Simulation summary

reaction HCOOH* → HCO* + OH* on Ru(10-15) precovered with 1.2 dmbd per nm², 1.69 nm² cell, dmbd: 2,3-dimethylbutadiene by harmonic transition-state theory on rev-vdW-DF2 (remark: this method missed its lab check on clean surfaces' barriers; an adsorbed state may be short-lived) => log10 of the forward rate constant in s⁻¹ (200 °C) 9.3, log10 of the forward rate constant in s⁻¹ (300 °C) 10.0, log10 of the forward rate constant in s⁻¹ (400 °C) 10.5
the reaction CH3CH2I* → CH3CHI* + H* on Mo(110) precovered with 5.3 I per nm², 1.12 nm² cell by harmonic transition-state theory on RPBE//rev-vdW-DF2 (remark: the barrier may be too high, as the path starts above the reactants' lowest state; the layer rearranges into a higher form than its reference, and a lower one may exist; the reactant is unbound in this method, so this means little) => log10 of the forward rate constant in s⁻¹ (200 °C) -4.4, log10 of the forward rate constant in s⁻¹ (300 °C) -1.5, log10 of the forward rate constant in s⁻¹ (400 °C) 0.5
reaction Ir(Cp)* + H* → Ir* + CpH* on Ir(100) by harmonic transition-state theory on RPBE//rev-vdW-DF2 (remark: only an estimate, as no saddle converged) => log10 of the forward rate constant in s⁻¹ (200 °C, per site at unit coverages) -14.8, log10 of the forward rate constant in s⁻¹ (300 °C, per site at unit coverages) -10.1, log10 of the forward rate constant in s⁻¹ (400 °C, per site at unit coverages) -6.7, log10 of the backward rate constant in s⁻¹ (300 °C, per site at unit coverages) 1.3
Rh(chd)(ads) + O(ads) → Rh(ads) + cyclo[CH(O)CHCH₂CH₂CHCH](ads) on Rh(100), chd: 1,3-cyclohexadiene by harmonic transition-state theory on rev-vdW-DF2 (remark: this method missed its lab check on barriers; the saddle is only one stage's, and another may be higher; a lower path, on which other bonds change too, may exist; the barrier may be too low, as DFT didn't follow the whole path; the barrier may be far too high, as the path may not begin at the reactant's lowest pose; DFT didn't follow the whole path) => log10 of the forward rate constant in s⁻¹ (200 °C, per site at unit coverages) -6.0, log10 of the forward rate constant in s⁻¹ (300 °C, per site at unit coverages) -2.8, log10 of the forward rate constant in s⁻¹ (400 °C, per site at unit coverages) -0.6, log10 of the backward rate constant in s⁻¹ (300 °C, per site at unit coverages) 3.3
reaction Al(hfac)Cl2* → Al(hfac)Cl* + Cl* on Al/Cu-terminated η2-CuAl(001) (axes b < c < a), hfac: hexafluoroacetylacetonate by harmonic transition-state theory on r2SCAN+rVV10//rev-vdW-DF2 (remark: the same calculation in rev-vdW-DF2 missed its lab check on barriers) => log10 of the forward rate constant in s⁻¹ (200 °C) 11.3, log10 of the forward rate constant in s⁻¹ (300 °C) 11.5, log10 of the forward rate constant in s⁻¹ (400 °C) 11.7, log10 of the backward rate constant in s⁻¹ (300 °C, per site at unit coverages) 8.6, log10 of the reaction probability per collision from the gas (300 °C) 0.0
surface reaction CH₃N(CH)CH₃_ads → CH₃N(CH)CH₂_ads + H_ads on RuAl(110), Al/Ru termination by harmonic transition-state theory on RPBE//rev-vdW-DF2 => log10 of the forward rate constant in s⁻¹ (200 °C) 8.9, log10 of the forward rate constant in s⁻¹ (300 °C) 9.8, log10 of the forward rate constant in s⁻¹ (400 °C) 10.4, log10 of the backward rate constant in s⁻¹ (300 °C, per site at unit coverages) 6.4
N transfer from adsorbed CH₃N to the Mo/Si-terminated tetragonal MoSi₂(110) surface to give CH₃* and N* by harmonic transition-state theory on RPBE//rev-vdW-DF2 => log10 of the forward rate constant in s⁻¹ (200 °C) -4.0, log10 of the forward rate constant in s⁻¹ (300 °C) -1.1, log10 of the forward rate constant in s⁻¹ (400 °C) 1.0, log10 of the backward rate constant in s⁻¹ (300 °C, per site at unit coverages) -0.1